Calculated properties

Compound & Case & Functional & Remark & Energy of the heaped or upright form less the flat-lying form [eV] \\
\hline
4-atom Rh cluster on TiN(111) terminated by a complete O layer at the positions of the next N layer & no reaction with the surface & RPBE & the same calculation in r2SCAN+rVV10 missed its lab check; rests on an intact structure that is metastable against reacting with the surface; its magnetic state differs between methods; an idealized termination & -0.68 \\